With r2SCAN+rVV10, we obtain for Cd₂ZnSe₃ (101) (space group No. 9) a surface energy of 0.50 J m⁻².
With r2SCAN meta-GGA, we obtain for Cu15Si4-type Li₁₅Ge₄ (110) a surface energy of 0.63 J m⁻².
With r2SCAN meta-GGA, we obtain for La₃Ni (010) (space group No. 62) a surface energy of 0.79 J m⁻².
With DFT-LDA, we obtain for the (011) surface of Ca2InN (space group Cmcm) a surface energy of 0.84 J m⁻².
Calculations on Ag₂In₂GeSe₆ (110) (space group No. 9) with r2SCAN meta-GGA (remark: may be polar) yield a surface energy of 0.31 J m⁻².
With r2SCAN meta-GGA, we obtain for Ba₂₄NiZr₅O₃₆ (112̄0) (space group No. 147) (no spin) a surface energy of 0.68 J m⁻².
With r2SCAN meta-GGA, we obtain for V₆Fe₇ (101̄1) (space group No. 166) a surface energy of 2.55 J m⁻².
Calculations on the (110) surface of ScPdAg2 (space group I4/mmm) with r2SCAN meta-GGA yield a surface energy of 1.46 J m⁻².
With r2SCAN meta-GGA, we obtain for the (111) surface of Th4Ru7Sb6 (space group Im-3m) a surface energy of 1.24 J m⁻².
Calculations on the (11-20) surface of Ba4RuO6 (space group R-3c) with r2SCAN meta-GGA yield a surface energy of 0.67 J m⁻².
Calculations on the (111) surface of CaB6 (space group Pm-3m) with r2SCAN meta-GGA yield a surface energy of 2.09 J m⁻².
With r2SCAN meta-GGA, we obtain for the (110) surface of CsNaTiO3 (space group Cmcm) a surface energy of 0.49 J m⁻².
Calculations on NaYbS₂ (101̄7) (space group No. 166) with r2SCAN+rVV10 yield a surface energy of 0.68 J m⁻².
With r2SCAN meta-GGA, we obtain for Fe₂Co₃Ge (112̄0) (space group No. 164) a surface energy of 2.24 J m⁻².
With r2SCAN meta-GGA, we obtain for Nb₂W₃Mo₂ (101̄7) (space group No. 166) a surface energy of 3.09 J m⁻².
Calculations on Ti₂MnFe₃ (112̄1) (space group No. 194) with r2SCAN meta-GGA yield a surface energy of 2.51 J m⁻².